intermetallic Na2TlBi (Fm-3m) was studied in r2SCAN with spin-orbit coupling, where its E_inv (r2SCAN, negative for inverted bands) equals -0.16 eV.